Calculated properties

## reduced-density amorphous InGaZnO4 (ρ = 4.75 g cm⁻³), O atom (neighbours Zn at 1.84 Å (which has 3 O), Zn at 1.85 Å (4 O), Zn at 1.96 Å (4 O)), defect-free quenched configuration #6
r2SCAN results
remark: not checked against measurements; a learned potential made the glass
initial-state O 1s core-level binding energy shift relative to the O average in the defect-free film: -0.29 eV